DFT results

Calculations on a neutral missing O atom (next to 1 Nb and 2 Ta) in NbO3Ta (Cm, No. 8) (30-atom supercell) with DFT-PBEsol yield a mean outward shift of the defect site's first shell of neighbours of -0.052 Å and a largest shift of a host atom of 0.068 Å.
Calculations on a neutral missing S atom in 2H-MoS2 (P63/mmc, No. 194) (+1% biaxial strain in the (0001) plane, 24-atom supercell) with PBE+D3(BJ) yield a mean outward shift of the defect site's first shell of neighbours of -0.024 Å and a largest shift of a host atom of 0.038 Å.
Calculations on a neutral missing Pd atom in LiPd2Sn (Fm-3m, No. 225) (32-atom supercell) with DFT-r2SCAN yield a mean outward shift of the defect site's first shell of neighbours of -0.096 Å and a largest shift of a host atom of 0.140 Å.
With DFT-PBE, we obtain for a neutral missing Co atom in CoNa2O4Sn (C2/m, No. 12) (32-atom supercell) a mean outward shift of the defect site's first shell of neighbours of 0.229 Å and a largest shift of a host atom of 0.306 Å.